DFT results

## Zn4SSeTe2 (Cm)
DFT (PBEsol) results
hole effective mass (harmonic mean over directions): 0.188 m0